DFT results

We ran r²SCAN on AlB2-type calcium disilicide and found that its D_calc is 2.62 g/cc, its E_hull (compound itself excluded from the hull) is 94 meV per atom, its cohesion energy is 4.14 eV/atom and its DOS(EF) is 0.51 per eV per atom. Measurements on CaSi2 (C12, R-3m) find a density of 2.5 g/cm³.
When CsSc(SO4)2 (P-3) is calculated with r²SCAN, the D_calc is 3.12 g/cc, the E_hull (compound itself excluded from the hull) is -37 meV per atom and the cohesion energy is 5.00 eV/atom. Experiment gives CsSc(SO4)2 (trigonal, anhydrous alum type, P321) a density of 3.065 g/cm³ (293 K, pycnometry).
We ran r2SCAN+rVV10 on PaOF3 (C2) and found that its D_calc is 7.67 g/cc and its cohesion energy is 6.49 eV/atom.
We ran r²SCAN on Sr2Au6Cd11 (R-3m) and found that its D_calc is 10.42 g/cc, its E_hull (compound itself excluded from the hull) is 29 meV per atom, its cohesion energy is 2.20 eV/atom and its DOS(EF) is 0.43 per eV per atom.